Calculated properties

Q: What does ωB97M-V/SMD//B3LYP-D4 give for the aqueous-phase hydrolysis of the Ga-As linkage by water in the Ga(OH)₂(H₂O)-AsH₂ cluster representing GaAs (no further explicit waters, etchant at 1 mol/L, hydrolysis) (remark: this method missed its lab check; no saddle was found, so a constrained structure stands in for it; includes the metal's uptake of water; the metal may hold too few waters)?
A: The Gibbs free energy change ΔG on going from the separated reactants to the second TS (Ga–As scission) at 25 °C is 75.9 kJ/mol.

Q: What does PBE0-D3(BJ)/SMD//B3LYP-D4 give for the combined attack of HF and H₃O⁺ on a Si(OH)₂F-OSiH₃ cluster representing SiO₂ with Si–O bond rupture in aqueous medium (3 more waters included explicitly, 1 mol dm⁻³ etchant with its components already associated, proceeds associatively) (remark: this method missed its lab check; in ωB97M-V/SMD it lies below a neighboring minimum, so is no barrier from that side)?
A: The ΔG‡(TS2, H transfer) measured from the separated reactants at 25 °C is 31.7 kJ/mol.